formula	symmetry	theory	remark	ΔE_mix vs. Fm3̄m Pt and Fm3̄m Au [meV/atom]
Pt₃Au	Pm3̄m, No. 221	DFT-PBEsol	doubtful	60.63